DFT results

Task: estimate the DFT-PBEsol result for H at an interstitial site in the Σ3(111)[1$\bar{1}$0] symmetric tilt grain boundary of bcc Mo (1 H atom per 0.17 nm² of GB, loaded normal to the GB at 0 K, lateral dimensions fixed, 30-site bicrystal, minimum width 4.5 Å, GB spacing 14 Å, strain relative to the clean bicrystal length, tension positive).
Answer: tensile stress at 16.5% strain 34.2 GPa